DFT results

With r2SCAN+D4, we obtain for ordered Zn0.5Cd0.5SiP1.5As0.5 (P1) a hole conductivity effective mass (directional harmonic mean) of 0.296 m_e.

Calculations on CsCd4As3 (P4/mmm) with SCAN+rVV10 yield a formation energy of -0.3 eV/atom.